HSE06 on r2SCAN geometries predicts that the recoil ejection of Cl from the surface of clean Si(100)-p(2×2) buckled-dimer surface after addition of 3.4 Cl atoms per nm² (T = 0 K, cell area A = 1.18 nm², outward recoil ⊥ surface, outermost Cl bound to 1 surface Si) (remark: the same calculation in r2SCAN missed its lab check on differences between elements' cohesive energies) has a vertical dissociation energy for removing a neutral chlorine atom at fixed geometry of 4.09 eV.